1. monoclinic Tl2CuAsO4 in P2_1: r2SCAN+U heat of formation -1.1 eV atom⁻¹
2. LiInSe2 in R-3m: HSE06 heat of formation -0.9 eV atom⁻¹
3. chalcopyrite MgSnP2: r2SCAN+rVV10 heat of formation -0.4 eV atom⁻¹
4. Ta2Mn3Si in P63/mmc: r²SCAN heat of formation -0.3 eV atom⁻¹
5. rhombohedral Ti4MoC4N in R-3m: r²SCAN heat of formation -1.0 eV atom⁻¹
6. orthorhombic Rb2CuTaSe4 in Fddd: r2SCAN+rVV10 heat of formation -1.1 eV atom⁻¹
7. orthorhombic GdV2O4 in Pnma: HSE06 heat of formation -3.0 eV atom⁻¹
8. orthorhombic Lu3Ru in Pnma: r²SCAN heat of formation -0.4 eV atom⁻¹
9. Bi6SbO12 in R-3: r²SCAN heat of formation -1.3 eV atom⁻¹
10. cubic Rb2SiCl6 in Fm-3m: r2SCAN+rVV10 heat of formation -1.9 eV atom⁻¹
11. rhombohedral InGaAsP in R3m: r²SCAN heat of formation -0.4 eV atom⁻¹
12. trirutile Ta2VO6: HSE06 heat of formation -2.9 eV atom⁻¹
13. monoclinic Th3B2C3 in P2/m: GGA-PBEsol heat of formation -0.4 eV atom⁻¹
14. tetragonal BeSnSb2 in I-42d: r2SCAN+rVV10 heat of formation 0.0 eV atom⁻¹
15. hexagonal BaZn(CO3)F2 in P6_3/m: r²SCAN heat of formation -2.6 eV atom⁻¹
16. rhombohedral Ta5Ga2C3 in R-3m: r²SCAN heat of formation -0.6 eV atom⁻¹
17. LiSi3P3 in Pmc21: r²SCAN heat of formation -0.3 eV atom⁻¹
18. monoclinic Cs2SiO2S in C2/m: r2SCAN+rVV10 heat of formation -2.2 eV atom⁻¹
19. hexagonal Ba5Ru2O10 in P6_3/mmc: r²SCAN heat of formation -2.3 eV atom⁻¹
20. tetragonal Sm4Co3Ga16 in P4/mmm: r²SCAN heat of formation -0.5 eV atom⁻¹
21. orthorhombic Ag2PbGeS4 in Ama2: r²SCAN heat of formation -0.4 eV atom⁻¹ [experimental value: Ag2PbGeS4 (phase not stated): formation enthalpy = -303.6 kJ/mol (298 K, saturated solid solution based on the compound, extrapolated from 240-290 C, EMF)]
22. Sc3Co2Al9 in Immm: r²SCAN heat of formation -0.4 eV atom⁻¹
23. half-Heusler MgPdSb in F-43m: r²SCAN heat of formation -0.7 eV atom⁻¹
24. MgIn2O4 in Imma: r²SCAN heat of formation -2.1 eV atom⁻¹
25. rhombohedral YGa3S6 in R-3: r²SCAN heat of formation -1.1 eV atom⁻¹
26. monoclinic Mn3As2 in C2/m: r²SCAN heat of formation -0.4 eV atom⁻¹
27. cubic manganese mononitride (MnN) in F-43m: r²SCAN heat of formation -0.4 eV atom⁻¹
28. triclinic Ag2HgGeSe3S in P1: r2SCAN+rVV10 heat of formation -0.2 eV atom⁻¹
29. Fe3SnGe2 in P6/mmm: r²SCAN heat of formation 0.0 eV atom⁻¹
30. hexagonal FeCd in P6/mmm: r²SCAN heat of formation 0.4 eV atom⁻¹
31. HoAs in Fm-3m: r²SCAN heat of formation -1.8 eV atom⁻¹ [experimental value: formation enthalpy = -72.3 kcal/mol (NaCl structure)]
32. tetragonal Na3BeH5 in I4/mcm: r2SCAN+rVV10 heat of formation -0.3 eV atom⁻¹